First-principles data

Calculations on ZrCoZn in Cmcm with r²SCAN (remark: without LO-TO splitting) yield an ω$_{max}$(Γ) of 253 cm^-1.